First-principles data

dissociative electron capture by TeH(SiH3) in the gas phase giving TeH + SiH3⁻ / PBE0-D3(BJ)//ωB97X-D3(BJ) (remark: not checked against measurements) / thermodynamic threshold energy at 0 K: 1.31 eV
gas-phase dissociative ionization e⁻ + AlH2(NHtBu) → AlH(NHtBu) + H⁺ + 2 e⁻ / PBE0-D3(BJ)//ωB97X-D3(BJ) (remark: not checked against measurements) / thermodynamic threshold energy at 0 K: 17.04 eV
gas-phase dissociative ionization e⁻ + dmae → CH2NMe2 + HCHO⁺ + 2 e⁻, parent molecule: 2-dimethylaminoethoxyl radical / B2GP-PLYP-D3(BJ)//ωB97X-D3(BJ) (remark: not checked against measurements) / thermodynamic threshold energy at 0 K: 10.87 eV
gas-phase ion-pair formation e⁻ + Ru(dmbd)(CO)3 → Ru(dmbd)(CO)2⁻ + CO⁺ + e⁻, dmbd: 2,3-dimethylbutadiene / B2GP-PLYP-D3(BJ)//ωB97X-D3(BJ) (remark: not checked against measurements) / thermodynamic threshold energy at 0 K: 14.65 eV
gas-phase dissociative electron attachment e⁻ + NiPr2 → NiPr⁻ + iPr, parent molecule: diisopropylaminyl radical / ωB97M-V//ωB97X-D3(BJ) (remark: not checked against measurements) / thermodynamic threshold energy at 0 K: 2.81 eV
gas-phase dissociative ionization e⁻ + GeMeI2 → GeI2⁺ + CH3 + 2 e⁻ / B2GP-PLYP-D3(BJ)//ωB97X-D3(BJ) (remark: not checked against measurements) / thermodynamic threshold energy at 0 K: 10.26 eV
gas-phase dissociative ionization e⁻ + Al(OiPr)3 → Al(OiPr)2 + OiPr⁺ (rearranged) + 2 e⁻ / B2GP-PLYP-D3(BJ)//ωB97X-D3(BJ) (remark: not checked against measurements) / thermodynamic threshold energy at 0 K: 10.63 eV
dissociative electron attachment to gas-phase MoFCl5 yielding Cl⁻ and MoFCl4 / PBE0-D3(BJ)//ωB97X-D3(BJ) (remark: not checked against measurements) / thermodynamic threshold energy at 0 K: -2.18 eV